tetragonal Mg2SnZnO4 [P4/mmm, No. 123] | DFT (PBE) | formation energy: -1.63 eV atom⁻¹
AuAg3 [C2/m] | DFT (LDA) | formation energy: -0.03 eV atom⁻¹